Calculated properties

At the r2SCAN+rVV10 level, a bismuth dopant on a molybdenum site (site 1 of 3) in Mo3WS2Se6 (space group Cm) (1 out of 6) (remark: doubtful) shows a net magnetic moment of the simulation cell (spin only) of 0.987 μ_B.
According to PBE, the (100) surface of Te8Se (space group C2) (3.7 Å film) has an electron affinity (EA) of 3.93 eV.
According to r2SCAN, the (11-20) surface plane of GaAl3As3Bi (space group R3m) (8.3 Å thick film) has a mean nearest-neighbour distance of 2.475 angstrom, a geometric slab thickness excluding atomic radii of 7.585 angstrom and a smallest interatomic separation of 2.427 angstrom.
At the LDA level, Ga2InPSb2 (space group Cm) shows an atomic volume of 26.6 Å³ per atom.
According to PBE, ordered Cd0.5Zn0.5Se (space group R3m) has an a-axis lattice constant of 4.202 angstrom and a unit-cell edge length c of 20.77 angstrom.
At the HSE06 level, PbTe (space group Fm-3m) shows a calculated energy band gap of 1.01 eV. Measurements on PbTe (Fm-3m) find a band gap of 0.3 eV (298 K).
At the PBE level, a neutral bismuth-on-antimony antisite in a sheet of BiSbTe3 (20-atom simulation cell) shows an electron affinity (EA) of 4.40 eV.
According to vdW-DF-C09, the (100) surface plane of AlNi (space group C2/m) (21.4 Å thick film) has a calculated energy band gap of 0.00 eV. When bulk AlNi (CsCl structure, Pm-3m) is measured, the band gap is 0 eV (metallic, no gap).
According to PBE, a neutral silicon-site vacancy (site 10 of 13) in GeSi13 (space group R3m) (42-atom simulation cell) (remark: doubtful) has a net magnetic moment of the simulation cell (spin only) of 0.117 μ_B and a highest spin magnetic moment among all atomic sites of 0.013 μ_B.
According to r2SCAN, a neutral nitrogen-site vacancy in spinel Sn3N4 (space group Fd-3m) (Sn-rich case, periodic cell with 28 atoms) has a formation energy of 1.94 eV.
At the PBE level, the (001) surface plane of PdTe2 (space group Pa-3) (9.8 Å thick film) (remark: doubtful: it includes the strain energy of another functional's geometry) shows a specific surface energy of 0.20 J/m^2.
According to r2SCAN+D3(BJ), a sheet of tetradymite-type Bi2Te2Se (space group R-3m) (2 layers) has a directional harmonic mean hole mass ⟨1/m_h*⟩⁻¹ of 0.574 m_0.